First-principles data

Formula, Case, Functional, Remark, Result
transition state of the gas-phase silylation Ni(CH2CHCH2)Cp + Si2H6 → Ni(SiH3)Cp + SiH3CH2CHCH2, S = 1 pathway, ωB97X-D3(BJ), -, forming Si–C bond length 2.23 Å; MBO of the forming Si–C bond 0.54
"β-Si3N4(0001) (NH2: 6.0 nm⁻², NH: 6.0 nm⁻²)", "etch step (*N)2(*NH)SiH + HF(g) + H2O(g) → (*N)2SiHF···*NH2 + H2O(g) (HF adding across the Si-N back bond (to *NH), with H2O as the proton's relay), cell area 1.50 nm²", transition-state theory on RPBE//r2SCAN+rVV10, r2SCAN+rVV10 missed its lab check on barriers; the products lie above the transition state, log10(k/s⁻¹) for barrier crossing from the adsorbed state at 25 °C -3.3; log10(k/s⁻¹) for barrier crossing from the adsorbed state at 250 °C 3.2; log10(k/s⁻¹) for barrier crossing from the adsorbed state at 600 °C 6.7